{"formula": "initially bare Al(110), after adsorbing 6.7 F per nm²", "case": "0.90 nm² cell", "xc": "r²SCAN+rVV10", "remark": "a rebuilt layer, which a real surface needn't reach; from a provisional projection", "mean Al–Al back-bond ICOHP before modification (intact bonds, lifted surface Al bonded to 5 added F) [eV]": -2.68, "avg. ICOHP, intact back bonds to Al (modified surface, lifted surface Al bonded to 5 added F) [eV]": -0.38}